First-principles data

Formula	Symmetry	Case	Method	Result
BaNbO6SrTi	P4mm, no. 99	under biaxial strain of +2.4% in the (001) plane, other dimensions fixed	revPBE	average DOS within approximately ±0.2 eV of the Fermi level 0.217 states/eV per atom
cobalt nickel silicide CoNi2Si6	Immm, no. 71	-	LAK	DOS at EF 0.126 states/eV per atom